Simulation summary

Rh6ZrSc5 (C2/m), silver substituting for rhodium (AgRh) (next to 6 Sc and 2 Zr), 1 in 18 | r²SCAN+SOC | DOS near EF (about ±0.4 eV): 0.523 states/eV per atom
ZnNi9Ti2 (P4/mmm), neutral antisite nickel on the zinc sublattice (NiZn), 48-atom cell | TASK | DOS near EF (about ±0.4 eV): 0.644 states/eV per atom | electron spin polarization in an energy window around EF: -45.31 % | net spin magnetization integrated over the cell: 6.324 Bohr magnetons | maximum spin magnetic moment on a single atom: 0.954 Bohr magnetons
AgPt2Mg4 (R-3m), nickel substituting for silver (NiAg), 1 in 4 | r²SCAN+rVV10 | DOS near EF (about ±0.4 eV): 0.342 states/eV per atom
Au6AgSn (P-6m2), neutral H interstitial, 24-atom cell | vdW-DF2 | DOS near EF (about ±0.4 eV): 0.267 states/eV per atom
GaIr2Ca2Si (P4mm), neutral antisite silicon on the gallium sublattice (SiGa), 24-atom cell | optB88-vdW | DOS near EF (about ±0.4 eV): 0.422 states/eV per atom
Co3Ru3WTi (P4mm), molybdenum substituting for titanium (MoTi), 1 in 4 | PBEsol | DOS near EF (about ±0.4 eV): 1.054 states/eV per atom
InPd14Mg (P4/mmm), neutral vacant palladium site (VPd) (site 2 of 5), 32-atom cell | HSE06 | DOS near EF (about ±0.4 eV): 0.766 states/eV per atom
φ-Al10Mn3, gallium substituting for aluminum (GaAl) (13-fold site), 1 in 20 | PBEsol | DOS near EF (about ±0.4 eV): 0.521 states/eV per atom | electron spin polarization in an energy window around EF: 8.46 % | net spin magnetization integrated over the cell: 3.873 Bohr magnetons | maximum spin magnetic moment on a single atom: 0.868 Bohr magnetons
Mo2W5Ta5 (C2/m), neutral vacant tantalum site (VTa) (next to 2 Mo, 6 Ta and 6 W), 36-atom cell | r2SCAN | DOS near EF (about ±0.4 eV): 0.620 states/eV per atom
PdBe12 (I4/mmm), nickel substituting for palladium (NiPd), 1 in 4 | r2SCAN | DOS near EF (about ±0.4 eV): 0.158 states/eV per atom
AlZn3Pt4Sr2 (P-4m2) | r²SCAN+SOC | DOS near EF (about ±0.4 eV): 0.328 states/eV per atom
CuMo4Nb5 (P4/mmm), neutral antisite copper on the molybdenum sublattice (CuMo) (8-fold site), 40-atom cell | r²SCAN+SOC | DOS near EF (about ±0.4 eV): 0.775 states/eV per atom
Nb2CSb (R-3m), Sn substituting for Sb, 1 in 13 | BLYP | DOS near EF (about ±0.4 eV): 0.673 states/eV per atom
Au5PdCa8 (I-4), neutral vacant gold site (VAu) (site 1 of 2), 28-atom cell | r²SCAN+rVV10 | DOS near EF (about ±0.4 eV): 0.535 states/eV per atom
VTi3C2N2 (P4/mmm), neutral vacant vanadium site (Va_V), 32-atom cell | BLYP | DOS near EF (about ±0.4 eV): 0.405 states/eV per atom
L10 titanium aluminide, rhodium substituting for titanium (RhTi), 25% Rh | r2SCAN | DOS near EF (about ±0.4 eV): 0.727 states/eV per atom
Al6N4PSb (Cm), neutral vacant aluminum site (VAl) (site 2 of 6), 24-atom cell | HSE06 | DOS near EF (about ±0.4 eV): 0.177 states/eV per atom
AlHf2N (R-3m), neutral native aluminum interstitial (Al_i), 28-atom cell | HSE06 | DOS near EF (about ±0.4 eV): 0.344 states/eV per atom
Mo3V13 (Amm2), neutral vacant molybdenum site (Va_Mo) (next to 3 Mo and 11 V), 32-atom cell | PBEsol | DOS near EF (about ±0.4 eV): 1.337 states/eV per atom
ZnV8 (I4/mmm), neutral vacant vanadium site (Va_V) (next to 12 V and 2 Zn), 27-atom cell | SOGGA11 | DOS near EF (about ±0.4 eV): 1.344 states/eV per atom
PdCo8S8 (I4/mmm) | LDA | DOS near EF (about ±0.4 eV): 0.491 states/eV per atom
Al3Cu2Sr (Cmcm), neutral vacant copper site (VCu), 24-atom cell | PBEsol | DOS near EF (about ±0.4 eV): 0.305 states/eV per atom
FeMnV6Zr (Cm) | r2SCAN | DOS near EF (about ±0.4 eV): 0.949 states/eV per atom | ΔE_mix vs. C2/m ZrV6Mn2 and C2/m ZrV6Fe2: -1.575 meV/atom
AgLa6Mg5 (Cmmm) | r2SCAN | DOS near EF (about ±0.4 eV): 0.995 states/eV per atom
Au4Sr2Ge3Sb (C222), calcium substituting for strontium (CaSr), 1 in 6 | PBEsol | DOS near EF (about ±0.4 eV): 0.369 states/eV per atom
AlCu2Hf (P63/mmc), neutral vacant copper site (VCu), 32-atom cell | TM | DOS near EF (about ±0.4 eV): 0.410 states/eV per atom
Fe11Si (Cmmm) | r2SCAN | DOS near EF (about ±0.4 eV): 0.577 states/eV per atom | electron spin polarization in an energy window around EF: -41.37 % | maximum spin magnetic moment on a single atom: 2.789 Bohr magnetons
Al6Cu2IrPt (Cm) | r2SCAN | DOS near EF (about ±0.4 eV): 0.193 states/eV per atom
VNbHf4Ge4 (P4/m) | HSE06 | DOS near EF (about ±0.4 eV): 0.381 states/eV per atom | highest Gamma-point phonon wavenumber of the calculated cell: 280.9 cm^-1 | ΔE_mix vs. P4/mbm Hf2NbGe2 and P4/mbm Hf2VGe2: 4.552 meV/atom
Zr4BN2 (P21/m), neutral native nitrogen interstitial (N_i), 28-atom cell | r2SCAN | DOS near EF (about ±0.4 eV): 0.355 states/eV per atom
ZrTi2Te6 (P-31m) | HSE06 | DOS near EF (about ±0.4 eV): 0.289 states/eV per atom
Ti2WZr2C5 (R-3m), silicon substituting for carbon (SiC) (next to 6 Ti), 1 in 20 | HSE06 | DOS near EF (about ±0.4 eV): 0.182 states/eV per atom